Task: estimate the LDA result for Al1 Bi1 Ga1 P1 (P-4m2, tetragonal) (remark: doubtful: it includes the strain energy of another functional's geometry).
Answer: formation energy -0.1 eV atom⁻¹

Task: estimate the HSE06+D3(BJ) result for Au1 Cl6 Zr1 (P-1, triclinic) (-1% isotropic strain within the (010) plane).
Answer: computed band gap 0.0 eV

Task: estimate the PET-MAD-S 1.6 (machine-learned potential) result for F6 Sr1 Zn2 (P-31m, trigonal) (+2% uniaxial strain parallel to [1-100]).
Answer: cell volume per atom 14 Å³/atom

Q: What does PBEsol give for Ta1 W3 (P4/nmm, tetragonal)?
A: The bulk modulus is 293 GPa.

Q: What does LDA give for hexagonal Gd2O3 (P-3m1) (+3.38% shear strain between [1-100] and [0001])?
A: The net magnetization is 2.8 μ_B/atom.

Task: estimate the HSE06 result for In1 S1 Tl1 (P3m1, trigonal).
Answer: cell volume per atom 29 Å³/atom

Q: What does SevenNet-0 (machine-learned potential) give for Ag2 O2 Sr1 (P-3m1, trigonal)?
A: The elastic constant C44 is 26.67 GPa, the Poisson's ratio (Voigt–Reuss–Hill average) is 0.361, the longitudinal sound velocity vl (polycrystalline) is 4.287 km s⁻¹, the transverse acoustic velocity vT in polycrystalline form is 1.999 km s⁻¹ and the elastic Debye temperature θD is 260.9 K.

Q: What does PET-MAD-S 1.6 (machine-learned potential) give for Al2 Ga1 Lu1 N4 (Pmm2, orthorhombic)?
A: The bulk modulus is 180 GPa.

Q: What does PBEsol give for Ag1 Cu1 Ga2 S2 Te2 (C2, monoclinic)?
A: The cell volume per atom is 23 Å³/atom.

Task: estimate the PBEsol result for Pb5 Se1 Te4 (R-3m, rhombohedral).
Answer: cell volume per atom 32 Å³/atom

Q: What does HSE06 give for Cd2 Mg2 S1 Se3 (Imm2, orthorhombic)?
A: The cell volume per atom is 21 Å³/atom.

Task: estimate the HSE06 result for Al1 As4 Ga1 In4 P2 (Cm, monoclinic) (-1.5% isotropic strain within the (001) plane).
Answer: minimum optical phonon frequency ω_min at the Γ point (imaginary modes negative) 46.61 cm⁻¹

Q: What does MACE-MPA-0 (machine-learned potential) give for Se1 Te1 Zn2 (P3m1, trigonal)?
A: The bulk modulus is 48 GPa.

Task: estimate the PBEsol result for Ge1 Ir1 Ru1 Si1 (P4mm, tetragonal).
Answer: elastic constant C13 193.6 GPa, elastic constant C33 320.9 GPa, elastic constant C44 36.02 GPa, ħω_p (directional average) 5.879 eV, in-plane Drude plasma frequency 6.127 eV and intraband plasma frequency ωp (E ∥ c) 5.349 eV

Task: estimate the r2SCAN result for In6 Ir1 (P4/mmm, tetragonal) (under 2 GPa).
Answer: computed band gap 0.0 eV

Task: estimate the HSE03 result for Al1 Cu2 W1 (P4mm, tetragonal).
Answer: density of electronic states g(E) within roughly 0.2 eV on either side of the Fermi level 0.335 states/eV per atom and mean Fermi velocity ⟨vF⟩ 5.591 10⁵ m/s